Formula; System; Theory; Remark; Result
NH₂/H-terminated Si(100)-(2×1) (one of each per dimer, all NH₂ on the same side of the dimer row); "F atom (in F4S, which has no bond to the surface; bonded to S; one of 2 alike) of reacted SF6 (split into F4S (with no bond to the surface) and 2 × F (on Si)), surface concentration Γ = 0.85 nm⁻²"; HSE06 ΔSCF on r2SCAN+rVV10 geometries; "its lab check passed, but had no case like this; other products may be lower; less sure, as electrons probably drifted into a level that the hole pulls down"; binding energy E_b of the fluorine 1s level with respect to the vacuum level of the surface without adsorbates (calibrated to one measured line) 692.47 eV
(2×1)-reconstructed Ge(100) surface with each dimer atom capped by one H; F atom (bonded to Ge of the surface) of reacted NF3 (split into F2N (on Ge) and F (on Ge)), surface concentration Γ = 0.78 nm⁻²; r2SCAN ΔSCF on r2SCAN+rVV10 geometries; other products may be lower; binding energy E_b of the fluorine 1s level with respect to the vacuum level of the surface without adsorbates (calibrated to one measured line) 688.90 eV
pristine monoclinic HfO₂(1̄11); "F atom (bonded to Si, and to Hf of the surface; F-Si 1.80 Å, F-surface Hf 2.19 Å) of intact adsorbed SiF4, surface concentration Γ = 0.76 nm⁻²"; r2SCAN ΔSCF on r2SCAN+rVV10 geometries; "its lab check passed, but had no case like this; at best metastable, as a reacted form is lower"; binding energy E_b of the fluorine 1s level with respect to the vacuum level of the surface without adsorbates (calibrated to one measured line) 690.82 eV
NiSi(010) (clean surface, Pnma indexing, b = shortest axis); "F atom (bonded to C; one of 3 alike) of intact adsorbed CF3, surface concentration Γ = 0.89 nm⁻²"; r2SCAN ΔSCF on r2SCAN+rVV10 geometries; "its lab check passed, but had no case like this; the thin slab distorts; the surface is metastable, as it has a lower form; at best metastable, as a reacted form is lower"; F 1s BE (vs. E_F, one-point calibration to experiment) 686.68 eV
bare β-Si3N4(0001); "F atom (in C2F2; bonded to C; F-C 1.34 Å) of reacted hexafluorobutadiene (split into C2F3 (on N and Si), C2F2 (on N and Si) and F (on Si)), coverage 0.67 per nm²"; PBEsol ΔSCF on r2SCAN+rVV10 geometries; "its lab check passed, but had no case like this; the surface is metastable, as it has a lower form; other products may be lower"; binding energy E_b of the fluorine 1s level with respect to the vacuum level of the surface without adsorbates (calibrated to one measured line) 692.44 eV
pristine β-Ga₂O₃(010); "F atom (bonded to C; F-C 1.32 Å; one of 3 alike) of intact adsorbed hexafluoroacetylacetone (enol), surface concentration Γ = 0.73 nm⁻²"; r2SCAN ΔSCF on r2SCAN+rVV10 geometries; "its lab check passed, but had no case like this; the surface is metastable, as it has a lower form; at best metastable, as a reacted form is lower; a bond of the surface opens"; binding energy E_b of the fluorine 1s level with respect to the vacuum level of the surface without adsorbates (calibrated to one measured line) 694.49 eV
pristine bixbyite-type In₂O₃(111); "F atom (in F5Mo; bonded to Mo, and to In of the surface; F-Mo 2.07 Å, F-surface In 2.17 Å) of reacted MoF6 (split into F5MoO (with O from the slab, on In) and F (on In)), surface concentration Γ = 0.56 nm⁻²"; HSE06 ΔSCF on r2SCAN+rVV10 geometries; "its lab check passed, but had no case like this; other products may be lower"; binding energy E_b of the fluorine 1s level with respect to the vacuum level of the surface without adsorbates (calibrated to one measured line) 690.15 eV
hydroxyl-covered wurtzite-type ZnO(0001) bearing 5.6 bridge-bonded OH groups per square nanometer; F atom (bonded to Zn of the surface) of reacted ClF3 (split into ClF2 (on O and Zn) and F (on Zn)), surface concentration Γ = 0.92 nm⁻²; HSE06 ΔSCF on r2SCAN+rVV10 geometries; "its lab check passed, but had no case like this; the slab has an unscreened polarization field; the slab's own field lowers the top's lines by roughly 0.2 eV against the substrate's; other products may be lower"; binding energy E_b of the fluorine 1s level with respect to the vacuum level of the surface without adsorbates (calibrated to one measured line) 686.59 eV
clean (110) surface of InP; "F atom (in F5W; bonded to W; F-W 1.90 Å; one of 4 alike) of the adsorbed product of the step WF6 → WF5* + F*, surface concentration Γ = 0.68 nm⁻²"; r2SCAN ΔSCF on r2SCAN+rVV10 geometries; "its lab check passed, but had no case like this; the product may have lower forms; less sure, as electrons probably drifted into a level that the hole pulls down"; binding energy E_b of the fluorine 1s level with respect to the vacuum level of the surface without adsorbates (calibrated to one measured line) 690.26 eV
pristine monoclinic ZrO₂(1̄11); F atom (bonded to Xe) of intact adsorbed XeF2, surface concentration Γ = 0.75 nm⁻²; PBEsol ΔSCF on r2SCAN+rVV10 geometries; "its lab check passed, but had no case like this; at best metastable, as a reacted form is lower; less sure, as electrons probably drifted into a level that the hole pulls down"; binding energy E_b of the fluorine 1s level with respect to the vacuum level of the surface without adsorbates (calibrated to one measured line) 690.29 eV
bare Co(0001); "F atom (in F5W; bonded to W, and to Co of the surface; F-W 2.01 Å, F-surface Co 2.09 Å; one of 2 alike) of the adsorbed product of the step WF6 → WF5* + F*, coverage 1.19 per nm²"; r2SCAN ΔSCF on r2SCAN+rVV10 geometries; "its lab check passed, but had no case like this; the product may have lower forms"; F 1s BE (vs. E_F, one-point calibration to experiment) 683.81 eV
AlN(0001), with three F for every four top Al atoms; "surface F atom (bonded to Al; 0.1 Å below the adsorbate-free surface's top heavy atom; one of 4 alike) beside intact adsorbed H2S, coverage 1.00 per nm²"; HSE06 ΔSCF on r2SCAN+rVV10 geometries; "its lab check passed, but had no case like this; the slab has an unscreened polarization field; the slab's own field lowers the top's lines by roughly 0.55 eV against the substrate's; a bond of the surface opens"; binding energy E_b of the fluorine 1s level with respect to the vacuum level of the surface without adsorbates (calibrated to one measured line) 690.55 eV